Calculated properties

rhombohedral Zn6CuY (R-3m); DFT (r2SCAN); ε″ (interband, 3 eV) 15; ε″ (interband, 5 eV) 4.8
trigonal Mn2Na14O9 (P-3); r2SCAN+U; valence-band hole effective mass within the ab plane 44 mₑ; hole eff. mass (c direction) 31 mₑ
Na2GeIr2S6 (C2/m); DFT (r2SCAN); nearest-neighbour bond length d(Ir–S) 2.37 Å; nearest-neighbour bond length d(Ge–S) 2.43 Å; nearest-neighbour bond length d(Na–S) 2.85 Å
monoclinic Al11CrLa (C2/m); DFT (r2SCAN); second-order elastic constant C46 -9.8 GPa
LaP2 (P21/c); DFT (r2SCAN); K/G 1.68; longitudinal elastic wave velocity (vl) 5.24 km s⁻¹; vt 3.02 km s⁻¹; average acoustic velocity 3.35 km s⁻¹; Debye temperature θD 351 K; minimum lattice thermal conductivity 0.78 W m-1 K-1
Hf2TaB6 (P6/mmm); DFT (r2SCAN); mean imaginary part of the interband dielectric function from 800 to 2500 nm 21
orthorhombic Fe3Ba4S6F4 (Pnma); DFT (r2SCAN); Ba 5p orbital occupancy per atom 6.0; occupied Ba 5p band center relative to the valence band maximum -11.67 eV; Fe 3d orbital occupancy per atom 6.2; occupied Fe 3d band center relative to the valence band maximum -3.53 eV; S 3p orbital occupancy per atom 5.1; occupied S 3p band center relative to the valence band maximum -2.18 eV
orthorhombic InZn3Ca2 (Fmmm); DFT (r2SCAN); color coordinate L* 84; colour parameter a* 1; b* coordinate in CIELAB colour space 9; CIE 1976 a,b chroma 9
SrZn2Bi2 (Fmmm); r2SCAN+rVV10; nearest-neighbour Zn–Zn distance 2.37 Å; nearest-neighbour bond length d(Zn–Bi) 2.91 Å; nearest-neighbour bond length d(Sr–Bi) 3.67 Å
tetragonal Fe4Ta (I4/m); DFT (r2SCAN); unscreened free-carrier plasma energy ħω_p 4.75 eV; energy of the lowest-lying plasmon 9.95 eV; solar energy absorption of an opaque layer 42 %; T_lum (film thickness 10 nm) 19 %; hyperbolic spectral bandwidth Δ(ħω) 0.00 eV; mean imaginary part of the interband dielectric function from 800 to 2500 nm 32
tetragonal Sn3Ir4MgLa2 (P-4m2); DFT (r2SCAN); ρλ product along the least favorable axis 23.3 ×10⁻¹⁶ Ω m²
triclinic C20H25NO5 (P1); r2SCAN+rVV10; formation energy relative to the convex hull 233 meV per atom; cohesive energy 4.73 eV/atom; density 1.42 g/cc